Computed values

Q: What does DFT-PBEsol give for Ti3Pt (Pm-3m) (remark: without LO-TO splitting)?
A: The top optical phonon is 294 cm-1.

Task: estimate the PET-OMat-S (machine-learned potential) result for trigonal titanium ruthenium nickel silicide TiRuNi<sub>2</sub>Si<sub>5</sub> (#156).
Answer: lowest optical phonon at the zone centre (negative if imaginary) 88.65 cm⁻¹

Q: What does Stillinger-Weber (force field) give for trigonal Cd<sub>3</sub>ZnSeTe<sub>3</sub> (#156)?
A: The lowest optical phonon at the zone centre (negative if imaginary) is 38.13 cm⁻¹.

Task: estimate the DFT-PBEsol result for tetragonal Pu<sub>3</sub>Al intermetallic (#99) ((001) plane strained biaxially by +3.6%, remaining dimensions unchanged).
Answer: density of states within about 0.4 eV of the Fermi level 2.724 states/eV per atom, largest spin moment on one atom 3.951 μB and mean in-plane stress, positive in tension 5.994 GPa

Task: estimate the PET-OMat-S (machine-learned potential) result for tetragonal barium osmium phosphide Ba<sub>2</sub>OsP<sub>2</sub> (#139).
Answer: volume 31.9 Å³/atom

Task: estimate the DFT-r2SCAN result for cubic Ni<sub>2</sub>InSn<sub>3</sub> intermetallic (#224).
Answer: energy of formation -0.17 eV/atom

Q: What does DFT-PBEsol give for triclinic tantalum niobium oxide Ta<sub>3</sub>NbO<sub>10</sub> (#1) (under uniaxial strain of -3% in the [100] direction)?
A: The energy relative to the unstrained cell is 5.399 meV/atom and the uniaxial stress, positive in tension is -4.580 GPa.

Q: What does DFT-HSE06 give for tetragonal cobalt tin fluoride CoSnF<sub>6</sub> (#87) (ferromagnetic (110) sheets with alternating magnetization)?
A: The net moment is 0.00 μB/atom.

Task: estimate the DFT-PBEsol result for Ti2AuAg (Pmm2).
Answer: energy of formation -0.20 eV/atom

Task: estimate the DFT (LDA) result for Al2STe2 (Imm2).
Answer: mean electron mass 0.36 m_e

Q: What does v2-sregTM give for rhombohedral Ge<sub>2</sub>MnTe<sub>4</sub> (#166)?
A: The computed band gap is 0.00 eV.

Task: estimate the PBEsol+DMFT result for orthorhombic barium copper oxide Ba<sub>2</sub>CuO<sub>3</sub> (#71) (biaxially strained by +3.6% in the (001) plane).
Answer: largest lasting moment of a d shell in the paramagnet 0.039 μB, largest instantaneous moment of a d shell 0.664 μB and mass enhancement of the quasiparticles 1.133

Task: estimate the DFT-PBEsol result for cubic Co<sub>7</sub>Sn intermetallic (#225).
Answer: density of states within about 0.2 eV of the Fermi level 1.323 states/eV per atom, spin polarisation near the Fermi level -67.68 % and largest spin moment on one atom 1.728 μB

Task: estimate the DFT (LDA) result for HfMoN2 (P-6m2).
Answer: density of states within about 0.2 eV of the Fermi level 0.372 states/eV per atom

Q: What does DFT-HSE06 give for tetragonal IrRhIn<sub>4</sub> intermetallic (#123) (remark: doubtful: it includes the strain energy of another functional's geometry)?
A: The energy of formation is -0.37 eV/atom.

Task: estimate the optPBE-vdW result for trigonal Mg<sub>2</sub>Ga<sub>2</sub>Te<sub>2</sub>Se<sub>3</sub> (#164).
Answer: bulk modulus 29 GPa

Task: estimate the DFT-r2SCAN result for monoclinic Zr<sub>2</sub>Ir<sub>2</sub>Cu intermetallic (#15).
Answer: density of states within about 0.2 eV of the Fermi level 0.794 states/eV per atom

Q: What does DFT (LDA) give for Ti3Ge (Pm-3n)?
A: The volume is 15.1 Å³/atom.

Task: estimate the PBEsol+DMFT result for trigonal barium iron rhodium oxide BaFeRhO<sub>6</sub> (#149) (at 1.5 GPa).
Answer: largest lasting moment of a d shell in the paramagnet 2.332 μB and largest instantaneous moment of a d shell 2.757 μB

Q: What does DFT-HSE06 give for a nanosheet of NbSe<sub>2</sub>Cl<sub>2</sub>?
A: The ionization energy is 5.92 eV.

Q: What does mBEEF give for Sn2Pd2Nd (I4/mmm, no. 139) (in the NdPd2Ge2 lattice)?
A: The density of states within about 0.2 eV of the Fermi level is 1.370 states/eV per atom, the spin polarisation near the Fermi level is 58.72 % and the largest spin moment on one atom is 3.123 μB.

Task: estimate the LDA+U result for cubic C<sub>4</sub>H<sub>12</sub>Br<sub>4</sub>FeP (#216).
Answer: largest spin moment on one atom 4.020 μB

Task: estimate the DFT-r2SCAN result for rhombohedral AuAg<sub>6</sub> intermetallic (#166) (at 5 GPa).
Answer: lattice constant a 4.563 Å, lattice constant c 19.53 Å, density 11.95 g/cm³, mean distance to the nearest neighbour 2.782 Å, shortest distance from Ag to its first shell of neighbours 2.779 Å and longest distance from Ag to its first shell of neighbours 2.804 Å

Q: What does DFT-PBEsol give for WMnPb2O6 (C2/m) (ferromagnetic alignment)?
A: The largest spin moment on one atom is 4.338 μB.